| crystal | space group | case | method | remark | result |
|---|---|---|---|---|---|
| K2NaVO3 | P42/mnm | - | PBE+U | - | lattice parameter a 9.605 Å; lattice constant c 5.311 Å |
| Ba2SrTi3O9 | Pmm2 | - | DFT (PBE) | - | formation energy per atom -3.11 eV atom⁻¹ |
| ZrTiO4 | Cmmm | +3% uniaxial strain along [001] | DFT (LDA) | - | strain energy 10.79 meV per atom; σ$_{uniaxial}$ (tensile > 0) 10.20 GPa |
| trigonal ReSnSe$_{4}$ | P$\bar{3}$m1 | - | MACE-MPA-0 (machine-learned potential) | doubtful: it includes the strain energy of another functional's geometry | formation energy per atom -0.04 eV atom⁻¹ |
| Ge$_{2}$Bi$_{3}$SbTe$_{8}$ | - | nanosheet, biaxially strained in plane by -3% | DFT (r2SCAN) | - | ionization potential 4.79 eV |
| orthorhombic NbTi$_{2}$LaO$_{7}$ | Cmcm | - | DFT (PBE) | - | near-Fermi-level density of states (DOS, window half-width ≈ 0.4 eV) 0.508 states/eV per atom; spin polarization ratio near the Fermi energy 67.47 %; maximum spin magnetic moment on a single atom 0.586 μ_B |
| trigonal GeSiO$_{4}$ | P$\bar{3}$m1 | - | DFT (PBE) | doubtful | lattice parameter a 5.438 Å; lattice constant c 8.989 Å; average nearest-neighbor distance 1.660 Å |
| HfZrS4 | Pc | - | DFT (PBE) | - | hole effective mass (harmonic mean over directions) 0.477 m_0 |